First-principles data

Within rev-vdW-DF2, the point defect Mo<sub>Zr</sub>[0] in MoN<sub>2</sub>Zr (P-6m2, hexagonal) (36-atom cell, from the pure elements) (remark: doubtful: it includes the strain energy of another functional's geometry) is found to have an E<sub>f</sub> of 1.86 eV.
A neutral Mg vacancy in MgTe (P6422) (24-atom cell, Mg-rich) was studied in DFT-LDA (remark: doubtful), where its E<sub>f</sub> equals 3.45 eV.
The point defect As<sub>Zn</sub>[0] in tetragonal As<sub>2</sub>BaZn<sub>2</sub> (25-atom cell, from the pure elements) was studied in DFT (PBE) (remark: doubtful: it includes the strain energy of another functional's geometry), where its E<sub>f</sub> equals 2.24 eV.
Within DFT-LDA, the point defect S<sub>W</sub>[0] (site 1 of 2) in MoS<sub>8</sub>VW<sub>2</sub> (Pmm2, orthorhombic) (24-atom cell, from the pure elements) (remark: doubtful: it includes the strain energy of another functional's geometry) is found to have an E<sub>f</sub> of 5.36 eV.
Within rSCAN, the point defect V<sub>Mo</sub>[0] (site 2 of 2) in C<sub>2</sub>MoSi (P3m1, trigonal) (32-atom cell, from the pure elements) (remark: doubtful: it includes the strain energy of another functional's geometry) is found to have an E<sub>f</sub> of 3.40 eV.
Within r2SCAN meta-GGA, the point defect As<sub>In</sub>[0] in AlAs<sub>3</sub>In<sub>2</sub> (I-4m2, tetragonal) (30-atom cell, from the pure elements) (remark: doubtful: it includes the strain energy of another functional's geometry) is found to have an E<sub>f</sub> of 2.09 eV.
The point defect V<sub>Mo</sub>[0] (next to 1 Ge and 9 Si) in GeMo<sub>3</sub>Si<sub>5</sub> (Fmm2, orthorhombic) (27-atom cell, from the pure elements) was studied in AM05 (remark: doubtful: it includes the strain energy of another functional's geometry), where its E<sub>f</sub> equals 4.06 eV.
Within optB88-vdW, a neutral La vacancy in KLaTi2O6 (P4/mmm) (40-atom cell, from the pure elements) (remark: doubtful: it includes the strain energy of another functional's geometry) is found to have an E<sub>f</sub> of 12.98 eV.
A neutral Al-on-C antisite in antiperovskite Sc3AlC (Pm-3m) (40-atom cell, from the pure elements) was studied in SevenNet-0 (machine-learned potential), where its E<sub>f</sub> equals 4.60 eV.
The point defect Al<sub>Ga</sub>[0] in ordered Ga<sub>0.5</sub>Al<sub>0.5</sub>Sb (P3m1, trigonal) (36-atom cell, from the pure elements) was studied in DFT (PBEsol), where its E<sub>f</sub> equals -0.02 eV.
Within DFT (PBEsol), the point defect In<sub>i</sub>[0] in Ag<sub>2</sub>In<sub>3</sub> (P-3m1, trigonal) (30-atom cell, In-rich) (remark: doubtful: the cells may differ in a second way, such as a distortion that only some of them made, so their differences needn't come from the stated change) is found to have an E<sub>f</sub> of 0.26 eV.
Within MACE-MPA-0 (machine-learned potential), the point defect O<sub>i</sub>[0] in Al<sub>3</sub>Cu<sub>2</sub> (P-3m1, trigonal) (30-atom cell, Al-rich) is found to have an E<sub>f</sub> of -2.77 eV.